Calculated properties

BaNbPO2 in P4/mmm by PBEsol → formation energy per atom -1.95 eV per atom